DFT results

Calculations on interstitial hydrogen near the interface between Si₃N₄ and Si(001) (2.1 Å into Si from interface 1, 1 Si bonds at q = +1, 1 Si bonds at q = -1) with TASK (remark: one site in one model; one charge is only metastable; the same calculation in HSE06 missed its lab check) yield a (0/-1) charge transition level above the Si VBM of 1.20 eV.
Calculations on interstitial hydrogen near the interface between SiO₂ and Si(110) (0.1 Å into Si from interface 2, 2 Si bonds at q = +1, 1 Si bonds at q = -1) with TASK (remark: one site in one model; a metastable level in HSE06; its depth differs with its charge; the same calculation in HSE06 missed its lab check) yield a (+1/0) charge transition level above the Si VBM of 0.73 eV.
Calculations on a Si dangling bond (backed by two Si and one O) near the interface of HfO2/SiO2 on Si(001) (model 2) (0.6 Å into the Si from interface 1, the upper (001) face of Si against SiO2) with r2SCAN (remark: one site in one model; one charge is only metastable; the same calculation in HSE06 failed its lab check) yield a (+1/0) charge transition level above the Si VBM of -0.03 eV and a (0/-1) charge transition level above the Si VBM of 0.84 eV.
Calculations on a missing Si atom close to the Si₄O₅N₂/Si(001) heterointerface (8.9 Å into the Si from interface 2, at a site bonded to 4 Si) with TASK (remark: one site in one model; a nearby site is lower; a lower state of another sort isn't counted; the defect moves or rebonds away from this site; the same calculation in HSE06 missed its lab check) yield a (-1/-2) charge transition level above the Si VBM of 0.81 eV.
With TASK, we obtain for interstitial hydrogen near the interface between HfO₂ and Si(001) (3.7 Å into the Si from interface 1, the upper (001) face of Si against HfO₂, bonded to 2 Si at charge +1, bonded to 1 Si at charge -1) (remark: one site in one model; its depth differs with its charge; the same calculation in HSE06 missed its lab check) a (+1/-1) charge transition level above the Si VBM of 0.68 eV.